Within r²SCAN, the (151) TiGaGe surface [Cmcm, #63] is found to have a work function Φ of 4.09 eV.